hybrid DFT (HSE06) gives vanadium on the silicon site next to interstitial hydrogen in 4H-SiC (4H polytype, charge -2, spin 1, on the quasi-cubic site of Si, about Cs symmetry, nucleus: H with 1 V at 1.70 Å and 3 Si at 1.86 to 1.87 Å, part of the defect, 1.7 Å from the atom with the most spin) a ¹H isotropic hyperfine coupling constant of -19.5 MHz, an axial component b of the ¹H hyperfine tensor (with A∥ = a + 2b) of 14.0 MHz, a Voronoi atomic spin population ρ of 0.056 electrons, a Ns↑ − Ns↓ in the atom's PAW sphere of -0.010 electrons and an atomic p spin population ρp (PAW sphere) of 0.002 electrons.
hybrid DFT (HSE06) predicts that an oxygen–hydrogen defect pair (O_P–H_i) in zinc blende GaP (charge +1, spin 1/2, about Cs symmetry, nucleus: H with 1 O at 0.99 Å, part of the defect, 2.19 Å from the atom with the most spin) (remark: this charge is never the stable one) has a ¹H isotropic hyperfine coupling constant of -15.8 MHz, an axial component b of the ¹H hyperfine tensor (with A∥ = a + 2b) of 22.7 MHz, a Voronoi atomic spin population ρ of 0.247 electrons, a Ns↑ − Ns↓ in the atom's PAW sphere of -0.002 electrons and an atomic p spin population ρp (PAW sphere) of 0.016 electrons.
PBEsol on HSE06 geometries predicts that a lithium–hydrogen defect pair (Li_Ga–H_i) in wurtzite GaN [P63mc] (charge +1, spin 1, about Cs symmetry, nucleus: H with 1 N at 1.02 Å, part of the defect, 2.79 Å from the atom with the most spin) has a ¹H isotropic hyperfine coupling constant of -0.34 MHz, an axial component b of the ¹H hyperfine tensor (with A∥ = a + 2b) of 0.92 MHz and a Voronoi atomic spin population ρ of 0.002 electrons.
r²SCAN on HSE06 geometries predicts that N on O's site next to interstitial H in theta-Al2O3 [C2/m] (charge -1, spin 1/2, on the O site with 3 Al at a mean 1.83 Å, about Cs symmetry, nucleus: H with 1 N at 1.09 Å, part of the defect and with the most spin) (remark: this charge is never the stable one) has a ¹H isotropic hyperfine coupling constant of 9.98 MHz, an axial component b of the ¹H hyperfine tensor (with A∥ = a + 2b) of 34.0 MHz and a Voronoi atomic spin population ρ of 0.259 electrons.